Simulation summary

With r2SCAN meta-GGA, we obtain for BaSr₆Mg₆ (No. 71) an absorption cross section per unit volume of a small sphere in water from 400 to 700 nm of 48 μm²/μm³ and an absorption cross section per unit volume of a small sphere in water from 700 to 1350 nm of 5.7 μm²/μm³.
With r2SCAN meta-GGA, we obtain for Sc₂IrPd (No. 123) an absorption cross section per unit volume of a small sphere in water from 400 to 700 nm of 23 μm²/μm³ and an absorption cross section per unit volume of a small sphere in water from 700 to 1350 nm of 6.6 μm²/μm³.